Simulation summary

LiSrP(11-20) surface (space group P63/mmc, hexagonal), 8.7-Å-thick slab by PET-MAD-S 1.6 (machine-learned potential) => surface energy 0.94 J/m^2
W2NiB2(010) surface (space group Immm, orthorhombic), 4.5-Å-thick slab by MACE-MPA-0 (machine-learned potential) => surface energy 3.19 J/m^2
MgZn3O4(001) surface (space group C2/m, monoclinic), 11.1-Å-thick slab by PBEsol => surface energy 0.70 J/m^2
Al5Se8(001) surface (space group F-43m, cubic), 15.6-Å-thick slab by PBEsol+D3 (remark: doubtful: it includes the strain energy of another functional's geometry) => surface energy 0.35 J/m^2